We ran a mean-field microkinetic model on rev-vdW-DF2 (worse than guessing on published processes) on thermal ALD of Co on Co(0001) from Co(iPr-amd)2, then O2, then NH3 (doses: 10 Pa for 2 s then 100 Pa for 10 s then 100 Pa for 10 s, with 5 s purges, iPr-amd: N,N'-diisopropylacetamidinate) (remark: this model missed its lab check; may miss an oxide, with no Hubbard U; the precursor already loosens a ligand as it lands; the model has no sink for the precursor's carbon, so any that stays limits growth; saturation is unsure, as dense layers rebuild the surface; self-limited growth) and found that its net growth per cycle (GPC) of Co at 300 °C is 1.2 atoms/nm² and its net growth per cycle (GPC) of Co at 400 °C is 1.4 atoms/nm². We ran a mean-field microkinetic model on optB88-vdW//rev-vdW-DF2 (worse than guessing on published processes) on thermal ALD of CoSi2 from sequential [Co(iPr-amd)2] and then SiH4 pulses on mixed Co/Si-terminated CoSi2(110) (doses: 10 Pa for 2 s then 100 Pa for 10 s, with 5 s purges, iPr-amd: N,N'-diisopropylacetamidinate) (remark: this model missed its lab check; the precursor already loosens a ligand as it lands; the model has no sink for the precursor's carbon, so any that stays limits growth; no growth of CoSi2, with solid Si3N4 favoured; that may be false, as this functional puts deposition too far uphill) and found that its net growth per cycle (GPC) of Co at 300 °C is 0.00 atoms/nm² and its net growth per cycle (GPC) of Si at 300 °C is 0.00 atoms/nm².